Within LDA, Ba₂Se₄Si [P2₁/m] (remark: doubtful: it includes the strain energy of another functional's geometry) is found to have an enthalpy of formation of -1.5 eV per atom. Neutral antisite indium on the aluminum sublattice in AlInZnZr [Pmmm] (32-atom simulation cell) was studied in LDA, where its average DOS within approximately ±0.4 eV of the Fermi level equals 0.281 states/eV per atom. TaPd8 [I4/mmm] was studied in GGA-PBEsol, where its wavenumber of the lowest-lying optical phonon at the Brillouin zone centre (negative if imaginary) equals 113.6 1/cm. Within GGA-PBEsol, a neutral vacant niobium site (14-fold site) in Nb₈Pd [I4/mmm] (27-atom simulation cell) is found to have an average DOS within approximately ±0.4 eV of the Fermi level of 0.960 states/eV per atom. A substitutional molybdenum impurity at the titanium site in LiNbO3-type magnesium titanate [R3c] (1/8 substitution) was studied in LDA, where its net magnetic moment of the simulation cell (spin only) equals 2 μB and its maximum atom-resolved spin moment equals 0.863 μB. A substitutional silicon impurity at the gallium site in GaNi₃Zn₃ [R3̄m] (1/4 substitution) was studied in r²SCAN, where its average DOS within approximately ±0.4 eV of the Fermi level equals 0.436 states/eV per atom. The (101) surface plane of CuScZr₄ [P4/mmm] (d_slab = 12.3 Å) was studied in vdW-DF3-opt1 (remark: doubtful: it includes the strain energy of another functional's geometry), where its surface energy γ equals 1.9 J/m^2. Within r²SCAN, CaFSe₂Y [P4/nmm] is found to have a unit cell dimension a of 4.003 Å, a length of lattice vector c of 14.22 Å, a calculated density of 4.460 g/cm³, an avg. NN distance rNN of 2.565 Å and a shortest nearest-neighbor distance of 2.365 Å. Within LDA, a neutral vacant aluminum site (next to 1 As and 3 P) in AlAsIn₂P₂ [Cm] (pure-element reservoirs, 36-atom supercell) (remark: doubtful: it includes the strain energy of another functional's geometry) is found to have a formation energy E_f of 3.8 eV. The (100) surface plane of ordered In₀.₅Al₀.₅Se [P1̄] (d_slab = 14.8 Å) was studied in WC, where its conduction band minimum below the vacuum level equals 3.8 eV. A neutral interstitial oxygen atom in Ba₃Bi₂Na₃Sb [P31m] (27-atom simulation cell) was studied in optB86b-vdW, where its calculated widest band gap in the vicinity of the Fermi level equals 0.513 eV and its calculated ε(lowest unoccupied) − ε(highest occupied) equals 0.513 eV. Within TPSS, the (100) surface plane of cotunnite lead chloride (d_slab = 7.7 Å) (remark: doubtful: it includes the strain energy of another functional's geometry) is found to have a surface energy γ of 0.1 J/m^2. Within PET-OMAD-S (machine-learned potential), a neutral vacant iridium site (next to 12 Ir) in Ir₇Pt [Fm3̄m] (Ir-rich limit, 32-atom supercell) is found to have a formation energy E_f of 2.1 eV. A substitutional indium impurity at the silicon site in CaIrO3-type magnesium metasilicate (1/12 substitution) was studied in GGA-PBEsol (remark: doubtful: the moment doesn't fit the electron count, so bands are partly filled on this k-mesh), where its net magnetic moment of the simulation cell (spin only) equals 0.595 μB and its maximum atom-resolved spin moment equals 0.034 μB. C substituting for B in Ca2IrB [R3m] (1 in 13) was studied in r²SCAN, where its substitution energy E_sub equals 1.6 eV. Within rMS-RPBEl, yttrium disilicide [P6/mmm] is found to have an average DOS within approximately ±0.4 eV of the Fermi level of 0.514 states/eV per atom. A substitutional antimony impurity at the molybdenum site in MoS₃TaTe [P2/m] (1/4 substitution) was studied in PET-MAD-S 1.6 (machine-learned potential) (remark: doubtful: it includes the strain energy of another functional's geometry), where its substitution energy E_sub equals 3.5 eV. Within r2SCAN+rVV10, a 2D form of AlCl₆Rh is found to have a conduction band minimum below the vacuum level of 4.9 eV. Within HSE, BaFeLaO₆Sr [F4̄3m] (remark: not the ground state; doubtful: the cell and its end members may not have kept one structure) is found to have a ΔH_mix relative to Ba₂LaFeO₆ (Fm3̄m) and Sr₂LaFeO₆ (Fm3̄m) of 2.508 meV atom⁻¹. In substituting for Sn (6-fold site) in Au6AgSn8 [R-3] (1 in 16) was studied in GGA-PBEsol, where its average DOS within approximately ±0.4 eV of the Fermi level equals 0.394 states/eV per atom. Within HSE06@PBE, the (112̄0) surface plane of lanthanum lutetium oxide [P3m1] (d_slab = 5.6 Å) is found to have a conduction band minimum below the vacuum level of 1.3 eV. Within r²SCAN, MoTi₃Zn₂ [Cmmm] is found to have an average DOS within approximately ±0.4 eV of the Fermi level of 0.825 states/eV per atom, a G_Hill of 49.45 GPa, a VRH Young's modulus of 132.3 GPa, a Poisson's ratio (Hill) of 0.337, an aggregate compressional wave velocity VP of 5.515 km/s and a transverse sound velocity vt of the polycrystalline aggregate of 2.733 km/s. The (100) surface plane of CdCu₂S₄Si [I4̄2m] (d_slab = 8.1 Å) was studied in HSE, where its conduction band minimum below the vacuum level equals 5.2 eV. Within r2SCAN+rVV10, Pb substituting for Ti in CaTiF5 [C2/c] (16.7% Pb) is found to have a net magnetic moment of the simulation cell (spin only) of 4 μB. Within PET-OMat-S (machine-learned potential), CoFe₆Mn₃Ni₅ [Cm] is found to have a bulk modulus of 98 GPa. Within optB88-vdW, the (100) surface plane of Ge₂Nb₃ [P4/mbm] (d_slab = 3.4 Å) (remark: doubtful: it includes the strain energy of another functional's geometry) is found to have a surface energy γ of 2.2 J/m^2. A neutral vacant arsenic site (site 4 of 4) in As₄Ga₆PSb [Cm] (36-atom simulation cell) was studied in r²SCAN, where its average nearest-neighbor outward relaxation at the defect site equals -0.177 Å and its largest displacement of a host atom equals 0.919 Å. Within r²SCAN, the (110) surface plane of AlMoNi₂ [P4/mmm] (d_slab = 7.6 Å) is found to have a work function of 4.5 eV. Within GGA-PBEsol, the (101̄1) surface plane of In₄IrRh₂ [R3̄m] (d_slab = 7.7 Å) is found to have a work function of 4.2 eV. Within PBEsol+SOC, the (001) surface plane of ordered Cs₀.₅Li₀.₅I [P4/nmm] (d_slab = 10.5 Å) is found to have a conduction band minimum below the vacuum level of 1.8 eV. Neutral antisite nickel on the gallium sublattice in Cu₂GaNiSc₄ [R3̄m] (pure-element reservoirs, 32-atom supercell) was studied in r²SCAN, where its formation energy E_f equals 0.5 eV. A neutral O interstitial in Li3NbO4 [Pmn21] (32-atom cell, from the pure elements) was studied in r²SCAN, where its formation energy E_f equals 1.2 eV.